CuMn$_{3}$Cl$_{8}$ in C2/m, #12; r²SCAN+U+rVV10; intralayer electron effective mass: 2.1 m₀; electron density-of-states effective mass: 3.1 m₀; N$_{c}$ at 300 K: 1.4e+20 cm^-3; energy separation to the next conduction band of the same spin: 3.49 eV; effective hole mass: 2.7 m₀; m$_{h}$* (∥ layers): 2.2 m₀
Ce2SnAt2 in R-3m; r²SCAN+rVV10; ΔE$_{f}$: -1.1 eV atom⁻¹